Computed values

According to vdW-DF2, tetragonal YSc4Pt5 (P4/mmm, No. 123) (remark: doubtful) has a near-Fermi-level density of states (DOS, window half-width ≈ 0.2 eV) of 0.556 states/eV per atom.

According to r2SCAN+rVV10, tetragonal NbRu2Ni3Al4 (P4mm, No. 99) has a near-Fermi-level density of states (DOS, window half-width ≈ 0.2 eV) of 0.543 states/eV per atom.

At the PBEsol level, tetragonal MoNiCuAl (P4mm, No. 99) (+2% isotropic strain within the (100) plane) shows a near-Fermi-level density of states (DOS, window half-width ≈ 0.2 eV) of 0.527 states/eV per atom, a mean Fermi speed of 4.654 10⁵ m/s, an E_strain of 8.504 meV atom⁻¹ and an average in-plane stress (tensile positive) of 5.434 GPa.

According to r2SCAN, SnTe2 (I4/mcm) has a near-Fermi-level density of states (DOS, window half-width ≈ 0.2 eV) of 0.092 states/eV per atom.

At the HSE06 level, orthorhombic VRuCoPt (Pmmm, No. 47) shows a near-Fermi-level density of states (DOS, window half-width ≈ 0.2 eV) of 0.321 states/eV per atom, a mean Fermi speed of 5.840 10⁵ m/s, a shear modulus (VRH average) of 186.7 GPa, a Young's modulus (Voigt–Reuss–Hill average) of 463.0 GPa, a Poisson's ratio (Voigt–Reuss–Hill average) of 0.240 and a polycrystalline longitudinal sound velocity of 6.402 km s⁻¹.

At the PBEsol level, orthorhombic MgAg3 (Pmmn, No. 59) shows a near-Fermi-level density of states (DOS, window half-width ≈ 0.2 eV) of 0.267 states/eV per atom.

According to SCAN, Heusler MnCo2Si (Fm-3m) (-1.6% biaxial strain in the (001) plane) has a near-Fermi-level density of states (DOS, window half-width ≈ 0.2 eV) of 0.275 states/eV per atom, a mean Fermi speed of 5.672 10⁵ m/s, a DOS spin polarization near E_F of 99.80 % and a largest on-site spin moment of 3.097 Bohr magnetons. When unstrained MnCo2Si (L21, Fm-3m) is measured, the ordered moment is 3.6 μB (for Mn).

According to MS-B86bl, Gd2AgZn (P4/mmm) (+2% biaxial strain in the (001) plane, other dimensions held) has a near-Fermi-level density of states (DOS, window half-width ≈ 0.2 eV) of 0.774 states/eV per atom, a mean Fermi speed of 3.386 10⁵ m/s, a DOS spin polarization near E_F of 20.25 % and a largest on-site spin moment of 7.004 Bohr magnetons.

According to AM05, hexagonal Pt2Si3 (P6_3/mmc, No. 194) (+3% isotropic strain within the (10-10) plane) has a near-Fermi-level density of states (DOS, window half-width ≈ 0.2 eV) of 0.318 states/eV per atom.

According to PBEsol, monoclinic PdCo2Pt5Ni2 (P2/m, No. 10) (ε_[100] = -1%, uniaxial) has a near-Fermi-level density of states (DOS, window half-width ≈ 0.2 eV) of 1.181 states/eV per atom, a DOS spin polarization near E_F of -45.72 %, a largest on-site spin moment of 1.922 Bohr magnetons, an E_strain of 1.355 meV atom⁻¹ and a uniaxial stress (tension positive) of -3.087 GPa.

At the r2SCAN level, Li4Zn3 (I4/mmm) (on the lattice of Ag4Zn3) shows a near-Fermi-level density of states (DOS, window half-width ≈ 0.2 eV) of 0.309 states/eV per atom.

At the r2SCAN level, orthorhombic Mo4CoPt2Ni (Amm2, No. 38) shows a near-Fermi-level density of states (DOS, window half-width ≈ 0.2 eV) of 0.970 states/eV per atom.